First-principles data

Al1 Bi1 Cl6 in R-3, no. 148 | r²SCAN+D3(BJ) (remark: doubtful: it includes the strain energy of another functional's geometry) | E_f: -1.46 eV/atom
TaMoAsP in Imm2, -0.75% uniaxial strain along [100] | r²SCAN+rVV10 | average DOS within approximately ±0.2 eV of the Fermi level: 0.359 states/eV per atom | ⟨v_F⟩: 5.015 10⁵ m/s
Co2 Fe5 Ni5 in C2/m, no. 12 | r²SCAN+rVV10 (remark: doubtful: it includes the strain energy of another functional's geometry) | E_f: -0.06 eV/atom
Hf2MoTiO8 in C222 | PBEsol | average volume per atom: 12.8 Å^3/atom
Br6 Li2 Sn1 in P-31m, no. 162 | LDA (remark: doubtful) | directional harmonic mean hole mass ⟨1/m_h*⟩⁻¹: 0.886 m₀
Al3 Co3 W2 in P4mm, no. 99 | EAM (force field) (remark: doubtful: it relaxed to a cell whose proportions differ from the given one's by over 8%; without LO-TO splitting) | highest-frequency Γ mode without LO–TO splitting: 294 cm^-1
B1 La1 Pd3 in Pm-3m, no. 221 | EV93 | theoretical band gap: 0.00 eV
Fe1 Pt4 Zn1 in P4/mmm, no. 123 | SOGGA11 | E_f: -0.31 eV/atom
C6Al2Cl10N2S4 in P-1, at 0.5 GPa | r²SCAN+D3(BJ) | theoretical band gap: 0.92 eV
Ni3 Pb4 Pt2 in P3m1, no. 156, (0001)-plane biaxial strain: -2.25% | r²SCAN | lattice parameter a: 4.227 Å | unit-cell edge length c: 10.75 Å | density: 13.93 g/cm³ | average nearest-neighbor distance ⟨d_NN⟩: 2.642 Å | shortest center-to-vertex distance in the Pb coordination polyhedron: 2.454 Å | d_max from Pb to its first coordination shell: 2.913 Å
Cs1 O5 Rb1 Sb2 in P1, no. 1 | PBEsol | theoretical smallest direct gap: 3.364 eV
1T-TaS2 in P-3m1, no. 164 | HSE06 | average DOS within approximately ±0.2 eV of the Fermi level: 0.374 states/eV per atom | ⟨v_F⟩: 6.883 10⁵ m/s